At the the learned potential PET-MAD, at its own relaxed structure and not DFT's level, TiBe3P (P4/nmm) shows an equilibrium volume predicted by a machine-learned interatomic potential of 10.47 A^3/atom, a ML-potential energy of formation for structures optimised with the same potential of -0.405 eV per atom and a ΔE_MLIP vs. competing phases (all phases MLIP-relaxed) of 136 meV per atom.
At the the learned potential PET-OMATPES, at its own relaxed structure and not DFT's level, NiPdPt2O6 (Cmmm) shows an equilibrium volume predicted by a machine-learned interatomic potential of 11.10 A^3/atom, a ML-potential energy of formation for structures optimised with the same potential of -0.714 eV per atom and a ΔE_MLIP vs. competing phases (all phases MLIP-relaxed) of -15 meV per atom.
According to the learned potential PET-OMATPES, at its own relaxed structure and not DFT's, FeBe2H6 (P42/mnm) has an equilibrium volume predicted by a machine-learned interatomic potential of 5.76 A^3/atom, a ML-potential energy of formation for structures optimised with the same potential of 0.110 eV per atom and a ΔE_MLIP vs. competing phases (all phases MLIP-relaxed) of 186 meV per atom.
At the the learned potential PET-OMATPES, at its own relaxed structure and not DFT's level, UFeGe (Pnma) shows an equilibrium volume predicted by a machine-learned interatomic potential of 17.52 A^3/atom, a ML-potential energy of formation for structures optimised with the same potential of -0.240 eV per atom and a ΔE_MLIP vs. competing phases (all phases MLIP-relaxed) of 59 meV per atom.
At the the learned potential PET-MAD, at its own relaxed structure and not DFT's level, LiAlF4 (P3) shows an equilibrium volume predicted by a machine-learned interatomic potential of 9.62 A^3/atom, a ML-potential energy of formation for structures optimised with the same potential of -3.589 eV per atom and a ΔE_MLIP vs. competing phases (all phases MLIP-relaxed) of 70 meV per atom.
At the the learned potential PET-OMATPES, at its own relaxed structure and not DFT's level, Mg3Zr5Ni2Cd2 (F-43m) shows an equilibrium volume predicted by a machine-learned interatomic potential of 20.45 A^3/atom, a ML-potential energy of formation for structures optimised with the same potential of -0.214 eV per atom and a ΔE_MLIP vs. competing phases (all phases MLIP-relaxed) of 20 meV per atom.
At the the learned potential PET-OMATPES, at its own relaxed structure and not DFT's level, Ti2Cr (Immm) shows an equilibrium volume predicted by a machine-learned interatomic potential of 16.28 A^3/atom, a ML-potential energy of formation for structures optimised with the same potential of 0.091 eV per atom and a ΔE_MLIP vs. competing phases (all phases MLIP-relaxed) of 91 meV per atom.
According to the learned potential PET-OMATPES, at its own relaxed structure and not DFT's, UO4H3 (R3m) has an equilibrium volume predicted by a machine-learned interatomic potential of 9.77 A^3/atom, a ML-potential energy of formation for structures optimised with the same potential of -1.996 eV per atom and a ΔE_MLIP vs. competing phases (all phases MLIP-relaxed) of 136 meV per atom.
At the the learned potential PET-OMATPES, at its own relaxed structure and not DFT's level, LiNi3Se3 (Pmmn) shows an equilibrium volume predicted by a machine-learned interatomic potential of 17.55 A^3/atom, a ML-potential energy of formation for structures optimised with the same potential of -0.449 eV per atom and a ΔE_MLIP vs. competing phases (all phases MLIP-relaxed) of 102 meV per atom.
According to the learned potential PET-OMATPES, at its own relaxed structure and not DFT's, La7Ni8Zn14 (Fm-3m) has an equilibrium volume predicted by a machine-learned interatomic potential of 18.28 A^3/atom, a ML-potential energy of formation for structures optimised with the same potential of -0.314 eV per atom and a ΔE_MLIP vs. competing phases (all phases MLIP-relaxed) of 92 meV per atom.
According to the learned potential PET-OMATPES, at its own relaxed structure and not DFT's, YFeAsN (P4/nmm) has an equilibrium volume predicted by a machine-learned interatomic potential of 17.00 A^3/atom, a ML-potential energy of formation for structures optimised with the same potential of -0.680 eV per atom and a ΔE_MLIP vs. competing phases (all phases MLIP-relaxed) of 366 meV per atom.
At the the learned potential PET-MAD, at its own relaxed structure and not DFT's level, Rh2InAl2 (P4mm) shows an equilibrium volume predicted by a machine-learned interatomic potential of 15.61 A^3/atom, a ML-potential energy of formation for structures optimised with the same potential of -0.881 eV per atom and a ΔE_MLIP vs. competing phases (all phases MLIP-relaxed) of 54 meV per atom.
At the the learned potential PET-OMATPES, at its own relaxed structure and not DFT's level, U2SiBiN (P4/nmm) shows an equilibrium volume predicted by a machine-learned interatomic potential of 22.11 A^3/atom, a ML-potential energy of formation for structures optimised with the same potential of -0.802 eV per atom and a ΔE_MLIP vs. competing phases (all phases MLIP-relaxed) of 111 meV per atom.
According to the learned potential PET-OMATPES, at its own relaxed structure and not DFT's, Hf6Ni8Ir8Si7 (Fm-3m) has an equilibrium volume predicted by a machine-learned interatomic potential of 13.76 A^3/atom, a ML-potential energy of formation for structures optimised with the same potential of -0.861 eV per atom and a ΔE_MLIP vs. competing phases (all phases MLIP-relaxed) of 8 meV per atom.
According to the learned potential PET-OMATPES, at its own relaxed structure and not DFT's, TaNi4Ir4Si (P4/mmm) has an equilibrium volume predicted by a machine-learned interatomic potential of 12.72 A^3/atom, a ML-potential energy of formation for structures optimised with the same potential of -0.336 eV per atom and a ΔE_MLIP vs. competing phases (all phases MLIP-relaxed) of 142 meV per atom.
According to the learned potential PET-OMATPES, at its own relaxed structure and not DFT's, NiMnC2N2 (Cm) has an equilibrium volume predicted by a machine-learned interatomic potential of 12.35 A^3/atom, a ML-potential energy of formation for structures optimised with the same potential of 0.146 eV per atom and a ΔE_MLIP vs. competing phases (all phases MLIP-relaxed) of 362 meV per atom.
At the the learned potential PET-MAD, at its own relaxed structure and not DFT's level, SrLa2O4 (Pbam) shows an equilibrium volume predicted by a machine-learned interatomic potential of 16.93 A^3/atom, a ML-potential energy of formation for structures optimised with the same potential of -3.439 eV per atom and a ΔE_MLIP vs. competing phases (all phases MLIP-relaxed) of 52 meV per atom.
At the the learned potential PET-MAD, at its own relaxed structure and not DFT's level, Tl6ThI10 (P-1) shows an equilibrium volume predicted by a machine-learned interatomic potential of 48.96 A^3/atom, a ML-potential energy of formation for structures optimised with the same potential of -0.950 eV per atom and a ΔE_MLIP vs. competing phases (all phases MLIP-relaxed) of 35 meV per atom.
According to the learned potential PET-OMATPES, at its own relaxed structure and not DFT's, Pa2Ni5B4 (Fmmm) has an equilibrium volume predicted by a machine-learned interatomic potential of 11.60 A^3/atom, a ML-potential energy of formation for structures optimised with the same potential of -0.378 eV per atom and a ΔE_MLIP vs. competing phases (all phases MLIP-relaxed) of 167 meV per atom.
According to the learned potential PET-OMat, at its own relaxed structure and not DFT's, Li3SmIn4 (Im-3m) has an equilibrium volume predicted by a machine-learned interatomic potential of 23.36 A^3/atom, a ML-potential energy of formation for structures optimised with the same potential of -0.318 eV per atom and a ΔE_MLIP vs. competing phases (all phases MLIP-relaxed) of 76 meV per atom.
According to the learned potential PET-OMATPES, at its own relaxed structure and not DFT's, Cr2S3 (Pbcn) has an equilibrium volume predicted by a machine-learned interatomic potential of 16.68 A^3/atom, a ML-potential energy of formation for structures optimised with the same potential of -1.072 eV per atom and a ΔE_MLIP vs. competing phases (all phases MLIP-relaxed) of 45 meV per atom. In experiments on Cr2S3 (phase not stated), the formation enthalpy is -0.8961 eV/atom (298.15 K).
At the the learned potential PET-OMATPES, at its own relaxed structure and not DFT's level, Rb3Cr4O12 (R3) shows an equilibrium volume predicted by a machine-learned interatomic potential of 16.63 A^3/atom, a ML-potential energy of formation for structures optimised with the same potential of -2.051 eV per atom and a ΔE_MLIP vs. competing phases (all phases MLIP-relaxed) of 65 meV per atom.
At the the learned potential PET-OMATPES, at its own relaxed structure and not DFT's level, Fe2CoPt (P4/mmm) shows an equilibrium volume predicted by a machine-learned interatomic potential of 12.92 A^3/atom, a ML-potential energy of formation for structures optimised with the same potential of -0.213 eV per atom and a ΔE_MLIP vs. competing phases (all phases MLIP-relaxed) of 76 meV per atom.
According to the learned potential PET-MAD, at its own relaxed structure and not DFT's, BaCu2O3 (Cmmm) has an equilibrium volume predicted by a machine-learned interatomic potential of 14.89 A^3/atom, a ML-potential energy of formation for structures optimised with the same potential of -1.474 eV per atom and a ΔE_MLIP vs. competing phases (all phases MLIP-relaxed) of 20 meV per atom.